| crystal | symmetry | functional | formation energy from the elements [eV per atom] |
|---|---|---|---|
| CaAl6 | Pm-3m | DFT-PBEsol | 0.53 |
| trigonal HfTa3Al2C2 | P3m1 | DFT-r2SCAN | -0.67 |